Q: What does DFT-LDA give for Si₄CGe₃ [#156]?
A: The mean atomic volume is 18.0 Å³/atom.

Q: What does mBEEF give for MgCd7SSe7 [P3m1]?
A: The mean atomic volume is 28.5 Å³/atom.

Q: What does optB86b-vdW give for VNbMoP₃ (vanadium niobium molybdenum phosphide) [#146]?
A: The mean atomic volume is 14.6 Å³/atom.

Task: estimate the SevenNet-0 (machine-learned potential) result for Zn₄CuGaAs (zinc copper gallium arsenide) [#123].
Answer: mean atomic volume 16.7 Å³/atom

Task: estimate the HSEsol result for Cu5Ge [R32].
Answer: mean atomic volume 11.9 Å³/atom

Q: What does DFT (PBEsol) give for thallium(I) selenide [#164]?
A: The mean atomic volume is 30.8 Å³/atom.

Task: estimate the HSE06 hybrid DFT result for ordered CdSe₀.₂₅S₀.₅Te₀.₂₅ [#6].
Answer: mean atomic volume 28.6 Å³/atom

Task: estimate the revTPSS result for B₃N₂P [#21].
Answer: mean atomic volume 7.8 Å³/atom